r2SCAN+rVV10 gives triclinic C11H14Cl2F4N2OOs (space group P-1) an Os-site μ_spin magnitude (incl. SOC) of 0.92 Bohr magnetons and a spin contribution to the total magnetic moment with SOC of 1.90 μB per formula unit.
r²SCAN predicts that orthorhombic AuCu4Si (space group Imma) has an average volume per atom of 13 Å³ per atom.